## Be2SnGeAs4 [I-4]
MACE-MPA-0 (machine-learned potential) results
B0: 65 GPa

## In4Al3As4Sb3 [R3m]
PET-OMAD-S (machine-learned potential) results
enthalpy of formation: -0.17 eV/atom

## Mn2Ni4PtPd [Pmmm], +2.25% biaxial strain in the (001) plane
HISS results
theoretical E_gap: 0.00 eV

## Pt5SSe8Te [P3m1], +1.5% biaxial strain in the (0001) plane
r2SCAN+D3(BJ) results
a-axis lattice constant: 3.801 angstrom
c: 25.07 angstrom
ρ_calc: 9.357 g/cm³
mean nearest-neighbour distance: 2.530 angstrom
distance from platinum to the closest atom in its first coordination shell: 2.465 angstrom
longest Pt–neighbour distance in the first coordination sphere: 2.622 angstrom